Calculated properties

| crystal | space group | theory | onset of direct absorption at 1 per μm [eV] | calculated onset above band gap [eV] | onset of direct absorption at 10 per μm [eV] | direct absorption at 589 nm [per μm] | efficiency of an ideal solar cell 0.5 μm thick by direct absorption [%] |
|---|---|---|---|---|---|---|---|
| BaCaB2O5 | P21/c | r²SCAN shifted to the HSE06 gap | 6.83 | 0.55 | 7.65 | 0.00 | 0.0 |
| Ac2O2(CO3) | Cmcm | r²SCAN shifted to the HSE06 gap | 5.96 | 0.66 | 6.56 | 0.00 | 0.0 |
| LaYbO3 | Pnma | r²SCAN shifted to the HSE06 gap | 5.18 | 0.19 | 5.29 | 0.00 | 0.0 |
| C10H5FO3 | P-1 | r²SCAN+rVV10 shifted to the HSE06 gap | 2.92 | 0.06 | 2.93 | 0.00 | 5.4 |